Calculated properties

C (Fd3̄m, cubic), ordered alloy with Sn substituting for 1 of 16 C atoms, neutral C15Sn cell of symmetry F-43m, in tension along [111], other stresses relaxed by DFT (PBEsol) (remark: not checked against measurements; the pure host may fail in another way; earlier instabilities weren't tested) → change in ideal tensile strength relative to the pure host -79.1 %
AlN (P6₃mc, hexagonal), ordered alloy with B substituting for 1 of 8 Al atoms, wurtzite structure, neutral Al7BN8 cell of symmetry P3m1, in tension along [0001], other stresses relaxed by DFT (PBEsol) (remark: not checked against measurements; earlier instabilities weren't tested) → change in ideal tensile strength relative to the pure host -27.8 %